Computed values

r2SCAN+rVV10 with HSE06 band edges gives trigonal SiO2(10-10) with a B2 YAg(110) overlayer (remark: this method failed a lab check: a barrier's change between two metals on one substrate) a Schottky barrier height for electrons of 3.09 eV and a Schottky barrier height for holes of 4.78 eV.

r2SCAN+rVV10 with HSE06 band edges predicts that Im-3m K(111) on P42/nmc ZrO2(101) (remark: this method failed a lab check: a barrier's change between two metals on one substrate) has a Schottky barrier height for electrons of 0.32 eV and a Schottky barrier height for holes of 5.37 eV.

r2SCAN+rVV10 with HSE06 band edges gives tetragonal ZnSnAs2(110) with an antiperovskite Ti3AlN(110) overlayer (remark: this method failed a lab check: a barrier's change between two metals on one substrate) a Schottky barrier height for electrons of 0.42 eV and a Schottky barrier height for holes of 0.23 eV.

r2SCAN with HSE06 band edges gives ZrNi3 on Si(001) (remark: this method failed its lab check) a Schottky barrier height for electrons of 0.42 eV and a Schottky barrier height for holes of 0.70 eV.

r2SCAN with HSE06 band edges gives Au3Cu on GaAs(001) (remark: this method failed its lab check) a Schottky barrier height for electrons of 0.73 eV and a Schottky barrier height for holes of 0.49 eV.

r2SCAN+rVV10 with HSE06 band edges predicts that a Co(0001) coating on ZnAl2O4(001) has a Schottky barrier height for electrons of 2.56 eV.

r2SCAN with HSE06 band edges gives a Nb3In contact to 4H-SiC(0001) (remark: this method failed its lab check) a Schottky barrier height for electrons of 0.98 eV and a Schottky barrier height for holes of 2.15 eV.

r2SCAN with HSE06 band edges gives an α-FeSi2 contact to ZnO(0001) (remark: this method failed its lab check) a Schottky barrier height for electrons of -0.22 eV and a Schottky barrier height for holes of 2.71 eV.

r2SCAN+rVV10 with HSE06 band edges gives rhombohedral Ba3As2O8(01-12) with a δ-NbN(100) overlayer (remark: this method failed a lab check: a barrier's change between two metals on one substrate) a Schottky barrier height for electrons of 0.95 eV and a Schottky barrier height for holes of 5.32 eV.

r2SCAN+rVV10 with HSE06 band edges gives hexagonal BaAgP(10-10) with a cubic LaMg2(100) overlayer (remark: this method failed a lab check: a barrier's change between two metals on one substrate) a Schottky barrier height for electrons of 0.45 eV and a Schottky barrier height for holes of 0.28 eV.

r2SCAN+rVV10 with HSE06 band edges gives an Ag(111) coating on rutile-type GeO2(110) a Schottky barrier height for electrons of 0.28 eV.

r2SCAN with HSE06 band edges predicts that a NbH2 contact to 3C-SiC(001) (remark: this method failed its lab check) has a Schottky barrier height for electrons of 0.87 eV and a Schottky barrier height for holes of 1.35 eV.